ωB97X-D3(BJ) predicts that gaseous S2F2⁻ (doublet, anion of: disulfur difluoride) has a minimum S atomic spin population (Hirshfeld) of 0.27 and a maximum Hirshfeld spin population on a single S atom of 0.55.